Computed values

compound & space group & system & method & remark & result \\
\hline
a-Co$_{35}$Ti$_{65}$ & - & melt-quenched, FM initial guess, ions held fixed & r2SCAN + Kubo-Greenwood on PBEsol geometries & the same calculation in PBEsol missed its lab check on glasses; some moments ended antiparallel, which may not be the lowest order; this functional tends to overestimate metals' moments; a learned potential made the glass & single-channel residual resistivity for spin along the starting moments 370 μΩ·cm; ρ$_{0}$↓ with ↓ antiparallel to the starting moments 370 μΩ·cm \\
TiAl$_{2}$ & No. 65 & antisite mixing between the sublattices, Bragg–Williams S = 0.74 (1 perfect order, 0 complete disorder), ferromagnetic initial moments, no thermal vibrations, orientationally averaged & r2SCAN + Kubo-Greenwood on PBEsol geometries & not checked against measurements; this functional tends to overestimate metals' moments; relaxed without spin & residual resistivity ρ_↑ of the spin channel parallel to the initial magnetic moments 300 μΩ·cm; spin-resolved residual resistivity for spin opposite to the starting magnetization 290 μΩ·cm \\